TaFeBa₄O₈ in Cmmm; r²SCAN+U; mean on site force constant (Ba): 112 N/m; mean on site force constant (Fe): 197 N/m; mean on site force constant (Ta): 475 N/m; mean on site force constant (O): 146 N/m